With optB86b-vdW on r2SCAN geometries, we obtain for dissolved Ni in CoSi2 (space group Fm-3m, no. 225) (rich limits set by the pure elements or spontaneous vacancies, ignoring other compounds) (remark: the same calculation in r2SCAN missed its lab check; this route is in doubt) an equilibrium activation energy of diffusion by Co vacancies, from its most stable site (Co-rich) of 5.30 eV, an equilibrium activation energy of diffusion by Si vacancies, from its most stable site (Co-rich) of 4.04 eV, an equilibrium activation energy of diffusion by Co vacancies, from its most stable site (Si-rich) of 3.27 eV and an equilibrium activation energy of diffusion by Si vacancies, from its most stable site (Si-rich) of 6.04 eV.